Computed values

crystal	space group	functional	average volume per atom [Å³/atom]
AuAg4Sn	C2/m	MACE-MPA-0 (machine-learned potential)	18.9
CaInAlCl$_{5}$F	P1	DFT (r2SCAN)	26.1